Calculated properties

compound  symmetry  method  result
Sc3Hf3TaN8  No. 166  r²SCAN  plasma frequency 4.81 eV; rms Fermi velocity 8.51 ×10⁵ m/s; resistivity times mean free path 18.1 ×10⁻¹⁶ Ω m²; lowest plasma frequency 4.79 eV; highest plasma frequency 4.84 eV; resistivity times mean free path along best axis 17.7 ×10⁻¹⁶ Ω m²
AgAu3Zn5  P63/mcm  r²SCAN  plasma frequency 6.33 eV; rms Fermi velocity 11.5 ×10⁵ m/s; resistivity times mean free path 15.0 ×10⁻¹⁶ Ω m²; lowest plasma frequency 6.31 eV; highest plasma frequency 6.37 eV; resistivity times mean free path along best axis 14.2 ×10⁻¹⁶ Ω m²
TaPd2Au  Pmmm  r²SCAN  plasma frequency 5.51 eV; rms Fermi velocity 5.95 ×10⁵ m/s; resistivity times mean free path 10.2 ×10⁻¹⁶ Ω m²; lowest plasma frequency 5.03 eV; highest plasma frequency 6.14 eV; resistivity times mean free path along best axis 8.12 ×10⁻¹⁶ Ω m²
KLi4Pd3F12  No. 204  r²SCAN  plasma frequency 0.45 eV; rms Fermi velocity 0.35 ×10⁵ m/s; resistivity times mean free path 109 ×10⁻¹⁶ Ω m²; spin polarisation of current -100 %
VOTe  No. 59  r2SCAN+rVV10  plasma frequency 4.28 eV; rms Fermi velocity 6.33 ×10⁵ m/s; resistivity times mean free path 20.5 ×10⁻¹⁶ Ω m²; lowest plasma frequency 1.27 eV; highest plasma frequency 6.71 eV; resistivity times mean free path along best axis 9.98 ×10⁻¹⁶ Ω m²
Pt2ZnGa  P4/mmm  r²SCAN  plasma frequency 7.57 eV; rms Fermi velocity 12.5 ×10⁵ m/s; resistivity times mean free path 11.2 ×10⁻¹⁶ Ω m²; lowest plasma frequency 6.25 eV; highest plasma frequency 9.68 eV; resistivity times mean free path along best axis 6.85 ×10⁻¹⁶ Ω m²
CaIn4SnS8  No. 160  r2SCAN+rVV10  plasma frequency 1.61 eV; rms Fermi velocity 2.96 ×10⁵ m/s; resistivity times mean free path 77.3 ×10⁻¹⁶ Ω m²; lowest plasma frequency 1.48 eV; highest plasma frequency 1.83 eV; resistivity times mean free path along best axis 58.8 ×10⁻¹⁶ Ω m²
Nb2V3Ni  R-3m  r²SCAN  plasma frequency 3.53 eV; rms Fermi velocity 2.55 ×10⁵ m/s; resistivity times mean free path 10.9 ×10⁻¹⁶ Ω m²; lowest plasma frequency 3.40 eV; highest plasma frequency 3.60 eV; resistivity times mean free path along best axis 10.7 ×10⁻¹⁶ Ω m²
Ca2Pd3Al9  No. 63  r²SCAN  plasma frequency 3.14 eV; rms Fermi velocity 6.15 ×10⁵ m/s; resistivity times mean free path 32.4 ×10⁻¹⁶ Ω m²; lowest plasma frequency 2.19 eV; highest plasma frequency 3.56 eV; resistivity times mean free path along best axis 25.5 ×10⁻¹⁶ Ω m²
CaY4Cu5  P4/mmm  r²SCAN  plasma frequency 4.44 eV; rms Fermi velocity 5.23 ×10⁵ m/s; resistivity times mean free path 13.5 ×10⁻¹⁶ Ω m²; lowest plasma frequency 3.35 eV; highest plasma frequency 4.89 eV; resistivity times mean free path along best axis 11.3 ×10⁻¹⁶ Ω m²
ScNi2Ir  No. 123  r²SCAN  plasma frequency 4.83 eV; rms Fermi velocity 4.07 ×10⁵ m/s; resistivity times mean free path 9.32 ×10⁻¹⁶ Ω m²; lowest plasma frequency 4.52 eV; highest plasma frequency 5.39 eV; resistivity times mean free path along best axis 7.69 ×10⁻¹⁶ Ω m²
HfNb5C6  No. 12  r²SCAN  plasma frequency 5.83 eV; rms Fermi velocity 6.75 ×10⁵ m/s; resistivity times mean free path 10.1 ×10⁻¹⁶ Ω m²; lowest plasma frequency 5.42 eV; highest plasma frequency 6.04 eV; resistivity times mean free path along best axis 9.46 ×10⁻¹⁶ Ω m²